When an Al substitutional on Co (AlCo) in B20 CoSi is calculated with RPBE (remark: not checked against measurements), the defect relaxation volume is 7.2 Å³, the dE_f/dε for biaxial strain in the (001) plane, tension positive is -112 meV/% and the formation energy change per unit tensile strain under [100] uniaxial stress is -40 meV/%. We ran DFT (r2SCAN) on off-center O on the Ti site in orthorhombic Si2Ti (No. 63) and found that its relaxation volume in a 216-site supercell is 2.3 Å³, its distance from the point-defect atom to the closest silicon atom is 1.76 Å, its displacement of the O defect atom from its site center is 1.37 Å and its QTAIM charge of the O defect atom is -1.79 e. When Ag on Al's site in B2 NiAl (Pm-3m) is calculated with RPBE (remark: not checked against measurements), the defect relaxation volume is 4.9 Å³, the dE_f/dε for biaxial strain in the (001) plane, tension positive is -32 meV/% and the formation energy change per unit tensile strain under [100] uniaxial stress is -10 meV/%. When Zn on Mo's site in MoSi2 (I4/mmm) is calculated with DFT (r2SCAN), the relaxation volume in a 225-site supercell is 3.3 Å³, the distance from the point-defect atom to the closest silicon atom is 2.67 Å and the QTAIM charge of the Zn defect atom is 0.32 e.